We ran hybrid DFT (HSE06) on Zn4TeSe3 in R3m and found that its calculated band gap is 1.52 eV.